{"formula": "V_O with added N near the a-Al₂O₃/a-In₃GaZn₂O₈ interface", "case": "0.4 Å into the amorphous Al2O3 from interface 2", "xc": "HSE", "remark": "one site in one model; a metastable level; the defect moves or rebonds away from this site; includes a wider rearrangement of the stack; this method missed its lab check", "thermodynamic charge-state transition energy (+4/+3) measured from the valence band top of amorphous In₃GaZn₂O₈ [eV]": 1.96, "thermodynamic charge-state transition energy (+3/+2) measured from the valence band top of amorphous In₃GaZn₂O₈ [eV]": 0.94}